Simulation summary

* Sc3SiC [Pm-3m], substitutional Ge on the Si site, 1 out of 8: r2SCAN+rVV10 substitution energy -0.4 eV
* PtVNb14 [P4/mmm], substitutional Mo on the Nb site (site 1 of 5), 1 out of 28: MS-PBEl (remark: doubtful: it includes the strain energy of another functional's geometry) substitution energy -0.2 eV
* BiK2Rb [P-6m2], substitutional Sr on the K site (next to 3 Bi and 6 K), 1 out of 12: PBEsol substitution energy -0.3 eV
* Zr4ZnGa [I422], Al substituting for Ga, 1 in 4: PET-OMAD-S (machine-learned potential) substitution energy 0.6 eV
* ordered Sn0.5Ge0.5Sb2Te4, substitutional Bi on the Te site (site 1 of 4) in a sheet, 1 out of 16: PBEsol substitution energy 1.1 eV
* NiFeAs [P-62m], substitutional Co on the Ni site, 1 out of 9: PBEsol (remark: not the ground state) substitution energy 0.0 eV
* Ni2SbTe3 [P-3m1], substitutional Mn on the Ni site (next to 6 Te), 1 out of 12: r²SCAN substitution energy -0.3 eV
* RbZnInAs2 [C2/m], Cd substituting for Zn, 1 in 6: WC (remark: doubtful: it includes the strain energy of another functional's geometry) substitution energy 0.2 eV